Calculated properties

Calculations on the (11-20) face of NbAlN2 (niobium aluminum nitride) (P-3m1) (5.8 Å film) with r²SCAN (remark: doubtful: it includes the strain energy of another functional's geometry) yield a surface energy of 2.42 J/m2.
Calculations on the (001) face of orthorhombic perovskite barium cerium oxide (Pnma) (6.2 Å film) with PET-OMat-S (machine-learned potential) yield a surface energy of 0.74 J/m2.
Calculations on the (001) surface of Sc2AlN3 (I4/mmm) (13.1 Å film) with DFT-LDA (remark: doubtful: it includes the strain energy of another functional's geometry) yield a surface energy of 1.25 J/m2.
Calculations on the (101) surface of LaRu2P2 (I4/mmm) (3.8 Å film) with GGA-PBEsol yield a surface energy of 1.79 J/m2.